Computed values

1. monoclinic KYW (space group C2/c), at 600 K: DFT (r2SCAN) wavenumber below which modes carry 50% of the heat in a polycrystal with 100 nm grains 65 1/cm, wavenumber below which modes carry 90% of the heat in a polycrystal with 100 nm grains 622 1/cm
2. CaAl4O7 (space group C2/c), at 600 K: DFT (r2SCAN) median mean free path (MFP) of heat-conducting phonons 12 nm, median vg of heat-carrying phonons 3.8 km s⁻¹, median lifetime of heat-carrying phonons 2.6 ps
3. MoSiP3O11 (space group R-3c), at 300 K: r²SCAN+U median mean free path (MFP) of heat-conducting phonons 65 nm, median vg of heat-carrying phonons 3.1 km s⁻¹, median lifetime of heat-carrying phonons 21 ps
4. tetragonal thorium oxysulfide (space group P4/nmm), at 600 K: DFT (r2SCAN) lattice heat conductivity 4.9 W/mK, isotopically pure κph 4.9 W/mK, κph with boundary scattering for 100 nm grains 3.5 W/mK, lattice contribution to the thermal diffusivity 2.2 mm²/s, isochoric heat capacity Cv 2.24 MJ/(m³ K), heat-capacity-weighted anharmonic linewidth (% of frequency) 3.0